{"compound": "Li2CdSn", "space_group": "Fm-3m", "system": "r2SCAN structure", "method": "r2SCAN + spin-orbit coupling", "remark": "the lattice has imaginary phonons at 295 K in one or more functionals", "mean Fermi velocity v_F [×10⁵ m/s]": 10.9}